DFT results

L12 Ni3Ge in Pm-3m, no. 221, Re_Ni, substitution level 1/24 / HSE / substitution energy E_sub 1.80 eV
HfNb2TiO8 in Pm, no. 6, N_O (site 1 of 8), substitution level 1/16 / GGA-PBEsol / substitution energy E_sub 2.25 eV
TaMoRu3Pt3 in P-6m2, no. 187, Ag_Ru, substitution level 1/9 / optB86b-vdW (remark: doubtful: it includes the strain energy of another functional's geometry) / substitution energy E_sub 1.03 eV
CaRuFeSi2 in I-4m2, Os substituting for Fe, 1 in 5 / HSE (remark: doubtful: it includes the strain energy of another functional's geometry) / substitution energy E_sub -1.92 eV
BaCu2Ga5 in Immm, no. 71, Ni_Cu, substitution level 1/8 / GGA-PBEsol / substitution energy E_sub -0.63 eV
Hf3TiSe8 in P-3m1, no. 164, Br_Se (site 3 of 4), substitution level 1/24 / OFR2 (remark: doubtful: it includes the strain energy of another functional's geometry) / substitution energy E_sub -0.62 eV
Zr3GaN in Cmcm, no. 63, H_N, substitution level 1/6 / r²SCAN / substitution energy E_sub 3.94 eV
Ba2AgIn7 in C222, Mg substituting for In (site 1 of 5), 1 in 21 / r²SCAN / substitution energy E_sub 0.23 eV